According to r2SCAN+rVV10, Hf(NEtMe)4 adsorbed on bare MgO(100) (undissociated, 0.71 molecules/nm²) has a shortest N-Mg bond length between adsorbate and surface of 2.36 Å, a shortest Hf-O bond length between adsorbate and surface of 2.24 Å, a largest Δr(Hf–N) upon adsorption of 0.118 Å, a largest Δr(C–N) upon adsorption of 0.021 Å and a largest Δr(C–H) upon adsorption of 0.014 Å.